Calculated properties

initially bare TiN(100), then modified (N replaced by 2 O: 2.8 per nm²), recoil ejection of O from the surface, kick along the outward normal to the O atom, which has 1 O-Ti bond to the surface and is outermost, 0.71 nm² cell at 0 K, one trajectory after a recoil of 8.519 eV
functional: r2SCAN molecular dynamics
restoring force on the oxygen atom at t = 5.66 fs: 6.74 eV/Å
restoring force on the oxygen atom at t = 12.96 fs: 3.07 eV/Å
restoring force on the oxygen atom at t = 20.58 fs: 2.03 eV/Å
restoring force on the oxygen atom at t = 31.89 fs: 1.22 eV/Å
restoring force on the oxygen atom at t = 45.88 fs: 0.51 eV/Å
restoring force on the oxygen atom at t = 59.19 fs: 0.24 eV/Å

hydroxylated monoclinic HfO$_{2}$ (-111) with terminal and bridging OH densities of 2.3 and 2.3 nm⁻², recoil ejection of O from the surface, single trajectory, O bonded to 3 Hf atoms of the slab and 1.75 Å lower than the highest atom, given 10.97 eV of kinetic energy along the outward normal, 1.31 nm² supercell, T = 0 K
functional: r2SCAN molecular dynamics
restoring force on the oxygen atom at t = 4.77 fs: 4.25 eV/Å
restoring force on the oxygen atom at t = 10.07 fs: 5.55 eV/Å
restoring force on the oxygen atom at t = 15.37 fs: 4.96 eV/Å
restoring force on the oxygen atom at t = 23.38 fs: 2.38 eV/Å
restoring force on the oxygen atom at t = 32.38 fs: 1.17 eV/Å
restoring force on the oxygen atom at t = 42.88 fs: 0.81 eV/Å